Crystal	System	Functional	Remark	Binding energy E_b of the zinc 2p3/2 level with respect to the vacuum level of the surface without adsorbates (calibrated to one measured line) [eV]
fluorinated wurtzite ZnO(10-10), with 11.9 F per nm²	surface Zn atom (bonded to 3 F and O, and to Cl of the adsorbate; 1.3 Å below the adsorbate-free surface's top heavy atom) beside intact adsorbed MoO2Cl2, coverage 0.75 per nm²	HSE06 ΔSCF on r²SCAN+rVV10 geometries	its lab check passed, but had no case like this; the surface is metastable, as it has a lower form; partly dissociated, with a bond stretched by over 18%; its calibration, in a metal, may not carry over; at best metastable, as a reacted form is lower; a bond of the surface opens	1028.50